DFT results

PET-OMAD-S (machine-learned potential) gives beta-Si3N4 (initial structure: P63/m) a relative energy vs. the P31c polymorph of 2.95 meV per atom.
GGA-PBEsol gives beta-Sn3N4 (P63/m) a relative energy vs. the P31c polymorph of -3.52 meV per atom.
PET-MAD-S 1.6+D3(BJ) (machine-learned potential) predicts that Ge3N4 (I-43d) has a relative energy vs. the P31c polymorph of 51.11 meV per atom.